| crystal | theory | remark | result |
|---|---|---|---|
| gas-phase reaction Ni(CH2CHCH2)2 → Ni(CH2CHCH2) + CH2CHCH2 | optB88-vdW//PBE0-D3(BJ) | not checked against measurements | ΔH_rxn at 298 K 346.8 kJ/mol |
| the gas-phase reaction TiCl3(NEtMe) → TiHCl3 + MeN=CHMe | r2SCAN-D4//PBE0-D3(BJ) | not checked against measurements | heat of reaction at 298 K (ΔH, negative if exothermic) 226.8 kJ/mol |
| gas-phase reaction Si(CH3)3(N(C(CH3)(NCH(CH3)2))(CH(CH3)2)) → Si(CH3)3(N(C(CH3)(NCHCH3))(CH(CH3)2)) + CH3 | ωB97M-V//PBE0-D3(BJ) | not checked against measurements | ΔH_rxn at 298 K 312.8 kJ/mol |
| gas-phase reaction Hf(N(CH3)2)3Cp → Hf(CH3NCH2)(N(CH3)2)Cp + HN(CH3)2 | optB88-vdW//PBE0-D3(BJ) | not checked against measurements | ΔH_rxn at 298 K 222.3 kJ/mol |